DFT results

When Gd₂AlGe₂ (gadolinium aluminum germanide) (space group C2/c, #15) is calculated with DFT (r2SCAN), the C46 is -6.3 GPa.